DFT results

Sc3HfN4 [No. 65] was studied in DFT-HSE06, where its lowest optical phonon at the zone centre (negative if imaginary) equals 166.5 cm⁻¹.
TiNb2 [Cmmm] was studied in DFT-HSE06, where its energy of formation equals 0.07 eV per atom.
Within DFT-PBEsol, Ir2GeSb [No. 26] is found to have a lowest optical phonon at the zone centre (negative if imaginary) of 68.98 cm⁻¹, an electron-phonon coupling constant λ of 0.205 and an electrons' mean free path at 300 K of 13.59 nm.
VMoF6 [R-3] (+1.5% uniaxial strain along [11-20]) was studied in MACE-MPA-0 (machine-learned potential), where its volume equals 14.4 Å³ per atom.
Within DFT-HSE06, BaPt4Cd [No. 216] (remark: without LO-TO splitting) is found to have a top optical phonon of 198 cm⁻¹.
Within DFT-HSE06, Cd2Hg2ZnSe5 [No. 160] (-1.2% biaxial strain in the (10-10) plane) is found to have a volume of 27.7 Å³ per atom.
Within SevenNet-l3i5 (machine-learned potential), FePb3SeTe3 [No. 160] (remark: not the ground state) is found to have an elastic constant C44 of 36.30 GPa, a Poisson's ratio (Hill average) of 0.243, a longitudinal speed of sound in a polycrystal of 2.914 km/s, a transverse speed of sound in a polycrystal of 1.698 km/s and an elastic Debye temperature of 179.4 K.
Within MACE-MPA-0+D3(BJ) (machine-learned potential), ordered ZnS0.8Te0.2 [No. 160] is found to have a lowest optical phonon at the zone centre (negative if imaginary) of 34.09 cm⁻¹.